Task: estimate the r²SCAN+rVV10+SOC result for an extra S atom on the surface of free-standing puckered monolayer SnS (remark: an unsure charge correction; such values missed their lab check).
Answer: transition level above valence band (+2/0) -0.19 eV, transition level below conduction band (+2/0) 1.97 eV and transition level relative to the vacuum level (+2/0) -5.15 eV